{"formula": "cubic aluminum", "sg": "Fm3̄m", "case": "Ni_Al at the 60° 1/2⟨110⟩ dislocation, b = 1/2⟨110⟩, ξ ∥ ⟨110⟩, (111) glide plane, defect repeated periodically every 8.5 Å along the line", "xc": "DFT-PBEsol", "distance from Ni to its nearest atom (in the bulk) [Å]": 2.75, "Löwdin charge of Ni (in the bulk) [e]": 0.62}